First-principles data

formula  space group  case  theory  result
AlB2-type YB2  P6/mmm  -  DFT (r2SCAN)  average DOS within approximately ±0.4 eV of the Fermi level 0.291 states/eV per atom
H8AsPF2  Cm  -  PBE+D3(BJ)  formation enthalpy -0.46 eV per atom
AsB2Sb  R3m  neutral vacancy on the antimony sublattice, 28-atom cell  DFT (PBEsol)  mean outward displacement of first-shell atoms from the defect site -0.090 Å; maximum atomic displacement in the host lattice 0.204 Å
CoCuSi4  R-3m  neutral interstitial cobalt, 24-atom cell  r²SCAN+rVV10  average DOS within approximately ±0.4 eV of the Fermi level 0.223 states/eV per atom